Compound & Symmetry & System & Theory & Step in an electron's potential energy across the fault (going towards the cation face) [eV] \\
\hline
GaP & No. 216 & coherent twin interface on the (111) plane, twinned by rotation, not reflection, normal strain −3%, stress held constant and its work counted & PBEsol on r²SCAN geometries & -0.008 \\
CdS & P63mc & I1 stacking fault on (0001), under 2% tensile biaxial strain in the plane & LDA on r²SCAN geometries & -0.052 \\